hydroxylated α-cristobalite SiO₂(101) (single silanols, 4.9 OH/nm²), band of the umbrella of CH3 bonded to N (2 modes per cell) at the reacting site after the step O-HfCl3* + Me2NNH2 → O-HfCl2(NHNMe2)* + HCl (earlier: HfCl4 binds at O-H and loses Cl as HCl), A_cell = 1.6 nm²; GGA-PBEsol (remark: such values missed their lab check in r2SCAN+rVV10; the product may have lower forms); harmonic freq. (intensity-weighted avg.): 1365 cm-1
rutile GeO₂ (space group P4₂/mnm), nitrogen substituting for oxygen neighboring aluminum substituting for germanium, charge +4, C1 symmetry, local vibrational mode: the highest of 4 found about its light atoms; RPBE at r2SCAN's lattice (remark: its lab check passed, but had no case like this; the defect has a further local mode, which wasn't calculated; further local modes may be missing); harmonic wavenumber ν̃: 1213 cm-1
HfO₂ (space group Pca2₁), carbon substituting for oxygen neighboring carbon substituting for oxygen, charge +4, at a 4-fold site of O, C1 symmetry, local vibrational mode: the highest of 4, shared by the defect's C and C; PBEsol at r2SCAN's lattice (remark: its lab check passed, but had no case like this); harmonic wavenumber ν̃: 1478 cm-1
pristine Ru(0001), band of the symmetric Ru-Si stretch of Si bonded to two C and three Ru (mixed with the motion of the slab's own bonds; one mode per cell) at the reacting site after the step SiMe3* → SiMe2* + Me* (earlier: SiMe3(NMe2) dissociates at its bond to NMe2), A_cell = 1.0 nm²; rev-vdW-DF2 (remark: such values missed their lab check in r2SCAN+rVV10; the product may have lower forms); band position (harmonic approximation): 333 cm-1
pristine Ir(111), band of the antisymmetric deformation of CH3 bonded to Ir (mixed with the antisymmetric deformation of CH3 bonded to Ga; 2 modes per cell) at the reacting site after the step GaMe3 → GaMe2* + Me*, A_cell = 1.0 nm²; GGA-PBEsol (remark: such values missed their lab check in r2SCAN+rVV10; the product may have lower forms); harmonic freq. (intensity-weighted avg.): 1361 cm-1
pristine Mo(110), band of the antisymmetric C-H stretch of CH3 bonded to Mo and Si (2 modes per cell) at the reacting site after the step SiHMe3 → SiMe3* + H*, A_cell = 1.1 nm²; r2SCAN+rVV10 (remark: such values missed their lab check in r2SCAN+rVV10; the product may have lower forms); harmonic freq. (intensity-weighted avg.): 3097 cm-1; anharmonic wavenumber ν̃_anh (Morse approximation): 2967 cm-1; harmonic frequency with H replaced by D: 2295 cm-1
Si0.5Ge0.5(100), with OH on each dimer's Si and H on its Ge, on alternate sides of the row, band of the Si-O stretch of OH bonded to Si (mixed with the bend of OH bonded to Si; motion of the slab's own bonds; the lower in wavenumber of 2 such; 3 modes per cell) at the reacting site before the step O-H* + MoO2Cl2 → O-MoO2Cl* + HCl, 1.2 nm² cell; rev-vdW-DF2 (remark: one random arrangement of the alloy); harmonic freq. (intensity-weighted avg.): 776 cm-1
amorphous InGaZnO₄ surface with 6.9 OH groups per nm², loss peak (mostly the antisymmetric C-H stretch of CH3 bonded to C) in the infrared difference spectrum (after less before, reacting groups only, field normal to the surface, 20 cm-1 line width) of the step O-SiH2(NEt2)* + H2O → O-SiH2(OH)* + HNEt2 (earlier: SiH2(NEt2)2 binds at O-H and loses NEt2 as HNEt2), A_cell = 1.2 nm²; r2SCAN+rVV10 (remark: such values missed their lab check in r2SCAN+rVV10; one small patch, and a learned potential made the glass; the product may have lower forms); band position (harmonic approximation): 3094 cm-1
diamond-cubic Ge (space group Fd-3m), lithium interstitial defect neighboring a substitutional aluminum atom, at the measured lattice, charge 0, C3v symmetry, local vibrational mode: the 2nd highest of 4, 2-fold degenerate; RPBE; harmonic frequency calculated in the 64-atom host supercell with one k-point: 365 cm-1
bixbyite Y₂O₃, silicon substituting for yttrium neighboring nitrogen substituting for oxygen, charge +1, C1 symmetry, local vibrational mode: the 3rd highest of 5, shared by the defect's Si and N; RPBE at r2SCAN's lattice (remark: its lab check passed, but had no case like this); harmonic wavenumber ν̃: 730 cm-1
amorphous Si₃N₄ at surface coverages of 4.3 nm⁻² for NH₂ and 4.3 nm⁻² for NH, loss peak (mostly the scissor of NH2 bonded to Si; the lower in wavenumber of 2 such) in the infrared difference spectrum (after less before, reacting groups only, field normal to the surface, 20 cm-1 line width) of the step N-H* + Hf(NMe2)4 → N-Hf(NMe2)3* + HNMe2, A_cell = 1.2 nm²; r2SCAN+rVV10 (remark: such values missed their lab check in r2SCAN+rVV10; one small patch, and a learned potential made the glass; the product may have lower forms); band position (harmonic approximation): 1548 cm-1
otherwise H-terminated Si(111), band of the antisymmetric Si-H stretch of SiH2 bonded to two Si (one mode per cell) at the reacting site after the step Si2H6(g) → Si2H5* + H* (at two neighbouring top atoms (bare Si and bare Si)), A_cell = 1.2 nm²; GGA-PBEsol (remark: the product may have lower forms); band position (harmonic approximation): 2120 cm-1
wurtzite GaN (space group P6₃mc), zinc substituting for gallium neighboring silicon substituting for gallium, charge 0, C1 symmetry, local vibrational mode: the highest of 8, mainly a stretch of N-Si; r²SCAN; harmonic wavenumber ν̃: 829 cm-1; harmonic LVM frequency ω with ³⁰Si instead of ²⁸Si as the defect Si atom: 822 cm-1; harmonic vibrational frequency with one ¹⁴N atom 1.74 Å from the defect's Si replaced by ¹⁵N: 810 cm-1
4H-SiC, phosphorus substituting for silicon neighboring a carbon antisite on the silicon site, 4H polytype, charge -1, C1 symmetry, local vibrational mode: the only one found about its light atoms, mainly a stretch of C-P; RPBE at r2SCAN's lattice (remark: further local modes may be missing; may lie within the host's longitudinal optical band); harmonic wavenumber ν̃: 994 cm-1
α-Al₂O₃, copper interstitial defect neighboring nitrogen substituting for oxygen, charge 0, C1 symmetry, local vibrational mode: the only one; RPBE at r2SCAN's lattice (remark: its lab check passed, but had no case like this; may lie within the host's longitudinal optical band); harmonic wavenumber ν̃: 892 cm-1